Simulation summary

CaVS3 in P4mm, spins ferromagnetic; LDA; net magnetization: 0.20 Bohr magnetons per atom
α-iron(II) sulfate, ferromagnetic; revPBE; net magnetization: 0.67 Bohr magnetons per atom
orthorhombic PdCo7Si4 in Pmm2; PBEsol; net magnetization: 0.12 Bohr magnetons per atom
monoclinic BaFe4O6 in C2/m; r2SCAN; net magnetization: 0.00 Bohr magnetons per atom
monoclinic Pt3Fe in C2/m; PBEsol (remark: not the ground state); net magnetization: 0.93 Bohr magnetons per atom; vs expt.: Pt3Fe (disordered fcc, Fm-3m): saturation moment per atom = 1 μB (disordered by cold working, low temperature)
rhombohedral Cd4MnS5 in R3m, -3% biaxial strain parallel to (0001); WC; net magnetization: 0.50 Bohr magnetons per atom
hexagonal ordered VS1.5Se0.5 in P-6m2, +1.5% biaxial strain parallel to (0001); LDA; net magnetization: 0.18 Bohr magnetons per atom
tetragonal Cd2FeSiO5 in P4/nmm; PBE+U; net magnetization: 0.44 Bohr magnetons per atom
nickel, -0.75% biaxial strain parallel to (001); r2SCAN; net magnetization: 0.71 Bohr magnetons per atom; vs expt.: unstrained Ni (fcc, Fm-3m): saturation moment per atom = 0.61 μB (298 K)
tetragonal PFeO3 in P4mm, at 5 GPa; r2SCAN+rVV10; net magnetization: 1.00 Bohr magnetons per atom
monoclinic ordered CeCl1.5Br1.5 in Pm; PBE; net magnetization: 0.25 Bohr magnetons per atom
face-centered cubic cobalt, +1.2% biaxial strain parallel to (001); PBE; net magnetization: 1.67 Bohr magnetons per atom; vs expt.: unstrained Co (fcc, Fm-3m): saturation moment per atom = 1.7 μB (bulk phase value)
hexagonal SnReTe4 in P-6m2, at 3 GPa; HSEsol; net magnetization: 0.11 Bohr magnetons per atom
monoclinic Mn2IrCo in C2/m; LDA (remark: not the ground state); net magnetization: 0.00 Bohr magnetons per atom
tetragonal iron oxyfluoride in P42/m; PBE+U; net magnetization: 0.00 Bohr magnetons per atom
Cu3Au-type MnNi3; PBEsol; net magnetization: 1.13 Bohr magnetons per atom; vs expt.: saturation moment per atom = 1.1 μB (Cu3Au type, 0 K, ordered state)